Simulation summary

lithium-doped ZnO with a dopant concentration of 10^15.1 cm⁻³, annealed at 1100 °C after growth at 1100 °C, an anion share of 0.77 and a hydrogen partial pressure of 10^0 bar by r2SCAN (remark: hydrogen from H2 or its compound with the anion, whichever gives it the lower chemical potential) => Fermi level at 300 K 0.289 eV, acceptor level 0.234 eV, log10 of the solubility per cm³ 20.83, supersaturation -1.90 eV